1. Si, nitrogen-oxygen pair (N_i–O_i), charge +1, Cs symmetry, local vibrational mode: the 4th highest of 6: r²SCAN harmonic wavenumber 614 cm-1, harmonic wavenumber (¹⁸O in place of ¹⁶O at the defect's O) 611 cm-1, harmonic wavenumber (³⁰Si in place of ²⁸Si at a Si 1.74 Å from the defect's N) 604 cm-1
2. SiO2(101) (α-cristobalite, 4.9 NH2/nm²), band of the N-H stretch of weakly hydrogen-bonded NH2 bonded to Hf and Si (one mode per cell) at the reacting site after the step N-H* + Hf(NEtMe)4 → N-Hf(NEtMe)3* + HNEtMe, supercell cross-section 1.6 nm²: rev-vdW-DF2 (remark: such values missed their lab check in r2SCAN+rVV10; one of several forms of this termination; the product may have lower forms) harmonic wavenumber 3160 cm-1